{"compound": "α-phase Al2O3(0001) surface after hydroxylation, with an areal density of bridging OH of 15.3 nm⁻²", "system": "reaction O-H* + O-Hf(OH)3* → (O)2Hf(OH)2* + H2O (condensation; following O-H* + HfCl4 → O-HfCl3* + HCl and then O-HfCl3* + H2O → O-HfCl2(OH)* + HCl and then O-HfCl2(OH)* + H2O → O-HfCl(OH)2* + HCl and then O-HfCl(OH)2* + H2O → O-Hf(OH)3* + HCl; the grafted Hf is bonded to one O and two OH of the surface), 1.37 nm² cell", "method": "r2SCAN+rVV10", "transition-state interatomic distance of the H–O bond made in the reaction [angstrom]": 1.79, "TS bond length of the O–H bond that is cleaved [angstrom]": 0.99, "TS bond length of the Hf–O bond that is cleaved [angstrom]": 2.07, "lower bound on the imaginary mode frequency at the first-order saddle point [cm^-1]": 362}
{"compound": "a-SiO2 (4.1 OH/nm²)", "system": "reaction O-H* + acetone → O-(acetone·H)*, 1.45 nm² cell", "method": "r2SCAN+rVV10", "remark": "one patch of a glass that a learned potential made; the slab has a lower form", "d_TS(H–O) of the bond formed in the reaction [angstrom]": 1.07, "d_TS(C–O) of the bond formed in the reaction [angstrom]": 2.08, "d_TS(O–H) of the bond cleaved in the reaction [angstrom]": 1.42, "lower bound on the saddle-point imaginary frequency [cm^-1]": 677, "zero-point vibrational energy (ZPVE) correction to the transition-state energy vs separated reactants [eV]": -0.05}
{"compound": "a-TiO2 (4.1 OH/nm²)", "system": "reaction C6H11O* + H2O → C6H12O + OH* at a full inhibitor layer of 3-hexyne (bound by hexyne + H* → C6H11*; 2.7 per nm²), 1.46 nm² cell", "method": "r2SCAN+rVV10", "remark": "one patch of a glass that a learned potential made", "d_TS(H–O) of the bond formed in the reaction [angstrom]": 1.16, "d_TS(O–Ti) of the bond formed in the reaction [angstrom]": 2.03, "d_TS(O–H) of the bond cleaved in the reaction [angstrom]": 1.25, "d_TS(O–Ti) of the bond cleaved in the reaction [angstrom]": 2.10, "lower bound on the saddle-point imaginary frequency [cm^-1]": 768, "zero-point vibrational energy (ZPVE) correction to the transition-state energy vs separated reactants [eV]": 0.01}